We ran r2SCAN's bands fitted to HSE06's (with spin-orbit coupling) on Na2PtH4 (I4/mmm) (temperature: 600, bands: hse06, doping: 21) and found that its HSE06+SOC band gap of the bands used (negative for band overlap) is 2.94 eV.
We ran r2SCAN's bands fitted to HSE06's (with spin-orbit coupling) on trigonal BiTeI (P3m1, trigonal) (temperature: 600, bands: hse06, doping: 20) and found that its HSE06+SOC band gap of the bands used (negative for band overlap) is 0.45 eV.
We ran r2SCAN's bands fitted to HSE06's (with spin-orbit coupling) on LiH (Fm-3m) (temperature: 600, bands: hse06, doping: 20) and found that its HSE06+SOC band gap of the bands used (negative for band overlap) is 3.97 eV.
We ran r2SCAN's bands fitted to HSE06's (with spin-orbit coupling) on rhombohedral K3Cu3As2 (potassium copper arsenide) (R-3m, rhombohedral) (temperature: 600, bands: hse06, doping: 20) and found that its HSE06+SOC band gap of the bands used (negative for band overlap) is 2.03 eV.
When KNa2Ag3Sb2 (R-3m) (temperature: 600, bands: hse06, doping: 20) is calculated with r2SCAN's bands fitted to HSE06's (with spin-orbit coupling), the HSE06+SOC band gap of the bands used (negative for band overlap) is 0.74 eV.